Computed values

Task: estimate the r2SCAN shifted to the HSE06 gap result for Na<sub>3</sub>Y(BO<sub>3</sub>)<sub>2</sub> in P2<sub>1</sub>/c.
Answer: real part of the refractive index at 589 nm with the electric field 15° off the a axis 1.61, refractive index along the b axis at 589 nm 1.63 and refractive index n for 589 nm light polarised at 43° to the c axis 1.64

Q: What does r2SCAN+rVV10 give for Cs2Pt3US6 in Fmmm?
A: The minimum Pt–S interatomic distance is 2.35 angstrom, the minimum U–S interatomic distance is 2.73 angstrom and the minimum Cs–S interatomic distance is 3.37 angstrom.

Task: estimate the r2SCAN shifted to the HSE06 gap result for AgAuGa<sub>2</sub>S<sub>4</sub> in I-4.
Answer: calculated energy difference ΔE (absorption onset minus band gap) 0.13 eV, direct optical absorption onset E<sub>onset</sub> at 10 μm⁻¹ 3.05 eV, coefficient of direct absorption for 589 nm light 3.9 per μm and η<sub>max</sub> of an ideal 0.5 μm thick solar cell (direct transitions only) 26.1 %

Task: estimate the r2SCAN+rVV10 result for C<sub>21</sub>H<sub>16</sub>FN in P-1.
Answer: E<sub>form</sub> -0.05 eV/atom

Task: estimate the DFT-HSE06 result for Li<sub>2</sub>SrAg<sub>2</sub>Sb<sub>2</sub> in R-3m.
Answer: calculated bandgap energy 0.00 eV

Q: What does r2SCAN+rVV10 give for C<sub>17</sub>H<sub>13</sub>BrClNO in P-1?
A: The energy spacing of the two uppermost valence bands is 0.02 eV.

Q: What does DFT-r2SCAN give for RbAu<sub>2</sub>Tl<sub>2</sub> in C2/m?
A: The E<sub>form</sub> is -0.22 eV/atom.

Task: estimate the DFT-HSE06 result for C<sub>24</sub>H<sub>32</sub>N<sub>10</sub>NiO<sub>10</sub> in P-1.
Answer: calculated smallest direct band-gap energy E<sub>g</sub>,dir 3.48 eV